TaPt3Se6Te2 in P3m1, trigonal, neutral point defect V_Se (site 1 of 6), 36-atom cell
functional: r2SCAN+D3(BJ)
density of states within about 0.4 eV of the Fermi energy: 0.296 states/eV per atom